{"formula": "amorphous indium gallium zinc oxide with an atomic ratio of In:Ga:Zn = 4:2:3", "case": "H atom (neighbours Ga at 1.56 Å (which has 3 O), Ga at 1.91 Å (3 O); nearest O at 2.48 and 2.50 Å; H at 2.08 Å) at an O vacancy holding two H (charge 0; as two H on metals; the missing O was bonded to 2 In and 2 Ga; nearest metals Ga at 1.7 Å, Ga at 2.2 Å, In at 2.4 Å, In at 2.4 Å and Zn at 3.6 Å)", "xc": "LAK on r2SCAN geometries", "remark": "such values missed their lab check, which had only other elements; a learned potential made the glass", "quadrupole coupling C_Q of ²H [MHz]": 0.087, "field-gradient asymmetry η": 0.19}
{"formula": "the gas-phase dissociative ionization e⁻ + TaO2F → TaO2 + F⁺ + 2 e⁻", "xc": "CCSD(T)//ωB97X-D3(BJ)", "remark": "not checked against measurements", "thermochemical threshold energy at 0 K [eV]": 23.28}
{"formula": "amorphous indium gallium zinc oxide with an atomic ratio of In:Ga:Zn = 2:1:1", "case": "In atom (bonded to 5 O and 1 H; to 6 O without the defect; 2.12 Å from the defect) at an O vacancy holding one H (charge +1; as H on metal; the missing O was bonded to 2 In and 2 Zn; nearest metals Zn at 2.0 Å, In at 2.2 Å, In at 2.2 Å, Zn at 2.5 Å and Zn at 3.5 Å)", "xc": "HSE06 on r2SCAN geometries", "remark": "such values missed their lab check, which had only other elements; a learned potential made the glass", "quadrupole coupling C_Q of ¹¹⁵In [MHz]": -111}
{"formula": "TiTaN2", "sg": "I41/amd", "case": "Mo migration by the interstitial mechanism, an ordered alloy", "xc": "r2SCAN", "Bader charge of Mo (in the lowest state) [e]": 0.38, "magnetic moment of Mo (in the lowest state) [μB]": 0.0, "relaxation volume (in the lowest state) [Å³]": 24.7, "shortest Mo-N distance (in the lowest state) [Å]": 2.01, "shortest Mo-Ti distance (in the lowest state) [Å]": 2.21, "shortest Mo-Ta distance (in the lowest state) [Å]": 2.54}
{"formula": "free-standing ZrO₂ slab (parent phase: non-polar orthorhombic Pbcn, orientation: (100), cation layers: 6)", "case": "indexed with a = 5.0 Å, b = 5.6 Å, c = 5.2 Å, clean slab biaxially strained by -1.5%", "xc": "PBEsol on r2SCAN+rVV10 geometries", "remark": "not checked against measurements", "energy of the equally strained crystal that it was cut from relative to the bulk monoclinic (P21/c) phase without strain [meV per cation]": 161.3}
{"formula": "Si₂Ta(11-20) surface", "sg": "P6₄22", "case": "outer planes as cut: TaSi2/Si2/Ta2/Si2 at depths of 0.0/1.1/1.2/1.3 Å", "xc": "rev-vdW-DF2", "remark": "not checked against measurements", "surface energy [J/m²]": 2.4}
{"formula": "vacancy-compensated Tm-doped Pca2₁ ZrO₂, Tm on 18.8% of cation sites and vacancies on 4.69% of O sites", "case": "fully relaxed (zero stress), one Zr₂₆Tm₆O₆₁ SQS realization, single ferroelectric domain, Voigt axes 1 ∥ long lattice vector and 3 ∥ P counted from fluorite", "xc": "HSE06", "remark": "not checked against measurements; the polar phase is strongly distorted", "piezoelectric constant e31 [C/m²]": 0.22, "piezoelectric constant e32 [C/m²]": -0.71, "piezoelectric constant e15 [C/m²]": 0.15, "piezoelectric constant e24 [C/m²]": 0.48}
{"formula": "reaction MoO2Br2* + SiH3* → MoO2Br* + SiH3Br* on Si-terminated hexagonal MoSi2(10-11)", "xc": "rev-vdW-DF2", "Mo-Br distance in the transition state (breaking bond) [Å]": 2.69, "Br-Si distance in the transition state (forming bond) [Å]": 2.53, "magnitude of the transition state's imaginary frequency (rigid slab) [cm-1]": 187, "net Bader charge on the adsorbate in the transition state [e]": -1.82, "zero-point correction to the forward barrier [eV]": 0.03}